DFT (r2SCAN) predicts that β-Sn (I4_1/amd) (+2% (110) biaxial strain) has an out-of-plane strain normal to (110) of -1.165 %.